Simulation summary

At the r²SCAN+U level, CaVP₂O₇ (#2) shows an elastic constant (C45) of -9.8 GPa, an elastic constant (C46) of 0.5 GPa and an elastic constant (C56) of 4.7 GPa. According to r2SCAN, VRhIrPt (#47) has an elastic constant (C11) of 460 GPa, an elastic constant (C12) of 216 GPa, an elastic constant (C13) of 199 GPa, an elastic constant (C22) of 451 GPa, an elastic constant (C23) of 192 GPa and an elastic constant (C33) of 477 GPa.